AgIn2Se4 [I-4]
functional: r²SCAN+rVV10
volume: 27.3 Å³/atom